{"formula": "NaCu4(AsO4)3", "sg": "C2/c", "xc": "r2SCAN meta-GGA", "distance to the next valence band of its spin [eV]": 0.00}
{"formula": "Cr4OF11", "sg": "P-1, No. 2", "xc": "r2SCAN+U", "distance to the next valence band of its spin [eV]": 0.01, "distance to the valence top of the other spin [eV]": 2.03}
{"formula": "CuZn2WO6", "sg": "P1, No. 1", "xc": "r2SCAN meta-GGA", "distance to the next valence band of its spin [eV]": 0.26}
{"formula": "Sr2NbWO6", "sg": "Fm-3m, No. 225", "xc": "r2SCAN+U", "distance to the next valence band of its spin [eV]": 0.50}
{"formula": "Ag2HgMnCl6", "sg": "R3", "xc": "r2SCAN+U+rVV10", "distance to the next valence band of its spin [eV]": 0.00}
{"formula": "C14H12CuN4O4", "sg": "P21/c, No. 14", "xc": "r2SCAN+rVV10", "distance to the next valence band of its spin [eV]": 0.00, "distance to the valence top of the other spin [eV]": 0.62}
{"formula": "PbCrAsO6", "sg": "P312, No. 149", "xc": "r2SCAN+U", "distance to the next valence band of its spin [eV]": 1.12}
{"formula": "tavorite-type ferric hydroxysulfate", "xc": "r2SCAN+U", "distance to the next valence band of its spin [eV]": 0.00}
{"formula": "Fr2MnVS4", "sg": "C2/c, No. 15", "xc": "r2SCAN+rVV10", "distance to the next valence band of its spin [eV]": 0.53}
{"formula": "FrGdSe4", "sg": "P4/nbm, No. 125", "xc": "r2SCAN+rVV10", "distance to the next valence band of its spin [eV]": 0.63}
{"formula": "Na3Y2NpSe6", "sg": "C2/m", "xc": "r2SCAN+rVV10", "distance to the next valence band of its spin [eV]": 0.00}
{"formula": "Mg2CoF6", "sg": "R3, No. 146", "xc": "r2SCAN+U", "distance to the next valence band of its spin [eV]": 0.00, "distance to the valence top of the other spin [eV]": 0.97}
{"formula": "NaPuO4", "sg": "P21/c, No. 14", "xc": "r2SCAN meta-GGA", "distance to the next valence band of its spin [eV]": 0.01}
{"formula": "CsRuCl6", "sg": "R-3m, No. 166", "xc": "r2SCAN+rVV10", "distance to the next valence band of its spin [eV]": 0.29}
{"formula": "KAgPuCl6", "sg": "P-31c, No. 163", "xc": "r2SCAN+rVV10", "distance to the next valence band of its spin [eV]": 0.00}
{"formula": "TlBa2YCu2O7", "sg": "P4/mmm, No. 123", "xc": "r2SCAN meta-GGA", "distance to the next valence band of its spin [eV]": 0.00}